Formula	Theory	Result
AlInP2(100) [P-4m2] [zincblende (110)] on top of Sr2In2O5(100) [Ima2]	r2SCAN+rVV10 with HSE06 band edges	VBO (AlInP2 − Sr2In2O5) 1.49 eV; CBO (AlInP2 − Sr2In2O5) 1.38 eV
Si(111)/Er5Si3 interface	r²SCAN	areal energy density of the interface 0.70 J/m2
Si(110)/Ti3Pt5 interface	r²SCAN	areal energy density of the interface 0.46 J/m2
TmAu(110) [Pm-3m]/ZrO2(001) [P42/nmc] junction	r2SCAN+rVV10	shortest nearest-neighbour distance across the interface 2.14 Å; potential step due to the interface dipole -0.39 eV